DFT results

| compound | symmetry | case | functional | result |
|---|---|---|---|---|
| Cd$_2$Zn$_3$S$_3$Se$_2$(11$\bar{2}$0) surface | R3m, rhombohedral | thickness t = 6.0 Å | DFT-PBEsol | electron affinity χ 3.94 eV |
| Bi$_2$S$_2$Se | Immm, orthorhombic | point defect As$_\text{Se}$, As doping level: 20% | SCAN+rVV10 | total magnetization of the cell 0.998 μ_B; largest on-site spin moment 0.355 μ_B |